{"compound": "TaCl5 adsorbed on an aluminum-terminated Al3Ta(110) slab precovered with 4.3 iodine atoms per nm²", "system": "slab cell with a surface area of 1.4 nm²", "method": "rev-vdW-DF2", "remark": "this method missed its lab check on clean surfaces", "adsorption energy (negative values indicate binding) [eV]": -0.75}
{"compound": "amorphous In-Ga oxide (In:Ga = 2:1)", "system": "O atom (bonded to 4 In at 2.11 to 2.18 Å) (the higher in coupling of 2 such), defect-free, quenched sample 5", "method": "DFT (r2SCAN)", "remark": "such values missed their lab check; a learned potential made the glass", "¹⁷O quadrupolar coupling constant C_Q [MHz]": 2.71, "electric-field-gradient (EFG) asymmetry η": 0.26}
{"compound": "Nb4N3", "space_group": "#139", "system": "substitutional lithium impurity at the niobium site, most favorable crystallographically distinct site, rich conditions limited only by the pure elements or spontaneous vacancies, no other intermetallics or compounds included", "method": "RPBE on r2SCAN geometries", "remark": "not checked against measurements", "solution energy of Li under Nb-rich conditions, relative to bulk Li [eV]": -0.08, "solution energy of Li under N-rich conditions, relative to bulk Li [eV]": -1.45}
{"compound": "perovskite compound LaLuO3", "system": "(111) film at 0% biaxial strain, space group Pnma, pseudocubic axes a ≤ b ≤ c, single domain at 0 K and fixed strain", "method": "r2SCAN+rVV10 with PBEsol's Born charges and ε∞", "remark": "not checked against measurements", "lowest principal static dielectric constant": 25.8, "intermediate principal value of the static permittivity tensor": 28.6, "static dielectric constant ε_s (largest principal component)": 34.3}
{"compound": "HfO2(-111) (monoclinic, fluorinated, F coverage 18.3 nm⁻²)", "system": "Si atom (bonded to 3 H and Si; 1.5 Å above the adsorbate-free surface's top heavy atom) of intact adsorbed Si2H6, surface coverage 0.76 nm⁻²", "method": "PBEsol ΔSCF on r2SCAN+rVV10 geometries", "remark": "its lab check passed, but had no case like this; the surface is metastable, as it has a lower form", "Si 2p3/2 binding energy (referenced to the vacuum level of the adsorbate-free surface, calibrated to one measured line) [eV]": 106.58}
{"compound": "α-cristobalite SiO2(101) with 2.4 OSiMe3 and 2.4 OH per nm²", "system": "intact adsorbed 1,2,4-triazole, coverage 0.61 per nm²", "method": "r2SCAN on r2SCAN+rVV10 geometries", "remark": "one of several forms of this termination", "ΔE_vac relative to the adsorbate-free surface [eV]": 0.15}
{"compound": "XeF2 on hydroxylated bixbyite In2O3(111) with 3.4 bridging OH per nm²", "system": "0.56 intact molecules per nm²", "method": "r2SCAN+rVV10", "remark": "at best metastable, as a reacted form is lower in r2SCAN+rVV10", "q_ads (Bader, net) [e]": -0.04, "vacuum level shift upon adsorption [eV]": 0.03}
{"compound": "clean 2×1-reconstructed Si0.25Ge0.75(001) surface", "system": "band of the antisymmetric Si-H stretch of SiH3 bonded to Si (one mode per cell) at the reacting site after the step SiH4(g) → SiH3* + H* (at the two atoms of one dimer (bare Si and bare Si)), 2.5 nm² per periodic cell", "method": "DFT-PBEsol", "remark": "not checked against measurements; the product may have lower forms", "IR intensity per cell with the field normal to the surface [km/mol]": 0.4}